Calculations on the reaction CH3CH2C* → CH3CHC* + H* on Si-terminated C49-TiSi2(021) (axes a < c < b) with RPBE//rev-vdW-DF2 (remark: not checked against measurements) yield a reaction energy (each species adsorbed separately) of 0.41 eV.
With r²SCAN+rVV10, we obtain for the reaction PH2(tBu) → C4H10P* + H* (by P-H scission, with the H going to the surface's O, opening one of the surface's Si-O bonds; PH2(tBu) = (tert-butyl)phosphine) on methylated amorphous SiO$_2$ with 2.8 × 10¹⁴ Si-CH$_3$/cm² and 1.4 × 10¹⁴ OH/cm² (SiOCH model) (surface cell area 1.45 nm²) (remark: not checked against measurements; one patch of a glass that a learned potential made; the slab may have a lower form) a reaction energy (from the separated reactants to the adsorbed products) of 1.59 eV.
Calculations on the elementary step HCOOH* + Br* ⟶ HCOO* + HBr* on Br-precovered Mo(110) at 5.3 Br per nm² (supercell area of 1.12 nm²) with optB88-vdW//rev-vdW-DF2 (remark: not checked against measurements; the layer rearranges into a higher form than its reference, and a lower one may exist) yield a reaction energy (each species adsorbed separately) of 0.86 eV.
With RPBE//r²SCAN+rVV10, we obtain for the etch step *AlH2 + *H → AlH3(g) (the Al is an adatom, and takes H from the terrace) on Al(111) at a terrace loading of 8.2 H/nm² (1.10 nm² supercell) (remark: not checked against measurements) a reaction energy (to the separated products) of 0.05 eV, a reaction energy (to the adsorbed products, before desorption) of -0.29 eV, a desorption energy of the gaseous product of 0.34 eV, a reaction energy (to the adsorbed product in its lowest form found) of -0.55 eV and a desorption energy of the gaseous product (from its lowest adsorbed form found) of 0.60 eV.
Calculations on the reaction cyclo[C(C(C)(CH3))CCC(CH2)CHCH]* + O* → cyclo[C(C(C)(CH3))CCC(CH)CHCH]* + OH* on Ru(0001) with optB88-vdW//rev-vdW-DF2 (remark: not checked against measurements) yield a reaction energy (each species adsorbed separately) of 1.16 eV.
With ωB97M-V//r²SCAN+rVV10, we obtain for the reaction C4H12NOSi* + H2O → C4H13NOSi + OH* at a full inhibitor layer of bis(dimethylamino)dimethylsilane (bound by SiMe2(NMe2)2 + H* → SiC4H12N* + C2H7N; 3.1 per nm²) on amorphous Ta$_2$O$_5$ with 4.7 OH per 100 Å² of surface (surface cell area 1.27 nm²) (remark: r2SCAN+rVV10 missed its lab check on layers' densities and losses; one patch of a glass that a learned potential made; the slab has a lower form) a reaction energy (from the separated reactants to the adsorbed products) of 0.71 eV, a reaction energy (from the separated reactants to the separated products) of 1.40 eV and a desorption energy of the gaseous product of 0.69 eV.
Calculations on *CHOH → *COH + *H on Al$_3$Ta(110) (Al-terminated) with r²SCAN+rVV10//rev-vdW-DF2 (remark: not checked against measurements) yield a reaction energy (each species adsorbed separately) of 0.82 eV.
Calculations on the reaction Hf(NMe2)4 → C8H23HfN4* + H* (by C-H scission; Hf(NMe2)4 = tetrakis(dimethylamido)hafnium) at a full inhibitor layer of pyridine (bound by pyridine → C5H4N* + ½ H2; 4.7 per nm²) on bare copper(111) (surface cell area 1.48 nm²) with optB88-vdW//r²SCAN+rVV10 (remark: not checked against measurements; a product has no bond to the surface, and might desorb; the inhibitors move aside, over an unknown barrier) yield a reaction energy (from the separated reactants to the adsorbed products) of 1.31 eV.
With r²SCAN+rVV10, we obtain for the reaction H* + H* → H2(g) (recombinative desorption) at neighbouring atoms of two dimers in one row (Si-H and Si-H) on otherwise clean Si(001)-2×1 in which one As atom replaces the first atom's dimer partner (2.36 nm² supercell) (remark: not checked against measurements; a bare dimer is flat rather than buckled in some state) a reaction energy (to the separated products) of 2.13 eV and a reaction energy (to the adsorbed products, before desorption) of 2.19 eV.
With optB88-vdW//rev-vdW-DF2, we obtain for Ti(NH)Cl3* → TiNCl3* + H* on N/Ti-terminated TiN(100) (remark: this method puts whole depositions too far uphill) a reaction energy (each species adsorbed separately) of 0.92 eV.
With optB88-vdW//rev-vdW-DF2, we obtain for the reaction Ni(tmeda)Cl2* + Al* → Ni(tmeda)Cl* + AlCl* on Al/Ni-terminated NiAl(110) (tmeda: tetramethylethylenediamine) (remark: this method puts whole depositions too far uphill) a reaction energy (each species adsorbed separately) of -1.98 eV.
With r²SCAN+rVV10//rev-vdW-DF2, we obtain for the reaction Ta(CH3)2* → Ta(CH3)* + CH3* on N-terminated ε-TaN(10-11) (remark: this method puts whole depositions too far uphill) a reaction energy (each species adsorbed separately) of 0.13 eV.